At the r2SCAN+rVV10 level, Pb<sub>2</sub>Sn<sub>2</sub>SbP<sub>2</sub> [R-3m, rhombohedral] shows a formation energy of 0.02 eV/atom.
According to r2SCANh, Cd8Ga7AlP8S8 [P1] has a formation energy of -0.68 eV/atom.
At the r²SCAN level, Li2ThN2 [P-3m1] shows a formation energy of -1.21 eV/atom.
At the optB86b-vdW level, GaAl16As15S48 [Cm] shows a formation energy of -0.63 eV/atom.
At the r²SCAN level, MnFeGa [Pnma] shows a formation energy of -0.16 eV/atom.
According to r²SCAN, HfZrMo<sub>4</sub> [F-43m, cubic] has a formation energy of -0.15 eV/atom.
According to r2SCAN+rVV10, Hg3TeI4 [I-4m2] has a formation energy of -0.28 eV/atom.
According to r²SCAN, Y<sub>27</sub>AlB<sub>53</sub> [P-6m2, hexagonal] (treated as non-magnetic) has a formation energy of -0.61 eV/atom.